Simulation summary

r²SCAN+rVV10 predicts that the rubidium iron molybdenum oxide RbFeMo2O8 [P-3m1] has a formation enthalpy of -2.09 eV atom⁻¹. When SiB6 (phase not stated) is measured, the formation enthalpy is -117 kJ/mol. rVV10 gives SiB6 [Pm-3m] a formation enthalpy of 0.43 eV atom⁻¹.